Calculated properties

| Crystal | System | Functional | Longest intra-adsorbate Ru-C bond length [Å] | Length of the longest C-C bond within the adsorbed species [Å] |
|---|---|---|---|---|
| Ru(EtCp)(dmpd) adsorbed on Ru(0001) precovered with 1.3 dmpd per nm² | 1.59 nm² cell, dmpd: 2,4-dimethylpentadienyl | rev-vdW-DF2 | 2.23 | 1.53 |